- Fe₄Mn₃CrTi₃Zr (Cm, monoclinic): DFT-r2SCAN net magnetic moment 0.88 μB/atom
- MoZn₃O₆ (R3, rhombohedral): DFT-r2SCAN net magnetic moment 0.00 μB/atom
- BiTlKF₆ (P2₁/c, monoclinic): DFT-r2SCAN net magnetic moment 0.00 μB/atom
- InFeCa (P6̄2m, hexagonal): DFT-r2SCAN net magnetic moment 0.00 μB/atom
- Ni₃V₅Hf₂ (P4/mmm, tetragonal): DFT-r2SCAN net magnetic moment 0.00 μB/atom
- ordered Ga₀.₅Al₁.₅O₃ (P3̄m1, trigonal): DFT-r2SCAN net magnetic moment 0.00 μB/atom
- TiLa₃O₆ (P1̄, triclinic): r²SCAN+U net magnetic moment 0.00 μB/atom
- InMo3F12 (P21/c): DFT-r2SCAN net magnetic moment 0.00 μB/atom
- Be₄ZnTe₅ (P4₂/mmc, tetragonal): r²SCAN+rVV10 net magnetic moment 0.00 μB/atom
- Fe5Si (P-3m1): DFT-r2SCAN net magnetic moment 2.08 μB/atom
- thiospinel Sc₂MnS₄: DFT-r2SCAN net magnetic moment 0.00 μB/atom
- ordered Mg₁.₅Zn₀.₅Co (Fd3̄m, cubic): r²SCAN+rVV10 net magnetic moment 0.00 μB/atom
- WAs (Pnma, orthorhombic): r²SCAN+rVV10 net magnetic moment 0.00 μB/atom
- V₃B₂O₆ (Pnnm, orthorhombic): r²SCAN+U net magnetic moment 0.00 μB/atom
- Hf₂MnCaSe₆ (P1̄, triclinic): DFT-r2SCAN net magnetic moment 0.00 μB/atom
- RuSrO₄ (Pbcm, orthorhombic): DFT-r2SCAN net magnetic moment 0.00 μB/atom
- W₃SiN₆ (P6̄m2, hexagonal): DFT-r2SCAN net magnetic moment 0.00 μB/atom
- ScGeNbO₆ (C2/c, monoclinic): DFT-r2SCAN net magnetic moment 0.00 μB/atom
- InZnMgCuSe₄ (I4̄, tetragonal): r²SCAN+rVV10 net magnetic moment 0.00 μB/atom
- RuBa₂O₆ (P3̄m1, trigonal): DFT-r2SCAN net magnetic moment 0.00 μB/atom
- Zr₃Cr₄Se₁₂ (P3̄m1, trigonal): r²SCAN+rVV10 (remark: the magnetic order is undecided) net magnetic moment 0.63 μB/atom
- WNF (P2₁/c, monoclinic): r²SCAN+rVV10 net magnetic moment 0.00 μB/atom
- Sr2WO4S (P2/c): DFT-r2SCAN net magnetic moment 0.00 μB/atom
- Mg₄Na (I4/m, tetragonal): DFT-r2SCAN net magnetic moment 0.00 μB/atom